Simulation summary

r2SCAN+rVV10 predicts that wurtzite GaN with Mg on 16.7% of the cation sites and Sn on 16.7% of the cation sites (stress-free, one quasi-random Ga32Mg8Sn8N48 cell) has a mean Born effective charge of N (perpendicular to c) of -2.62 e and a mean Born effective charge of N (along c) of -2.76 e.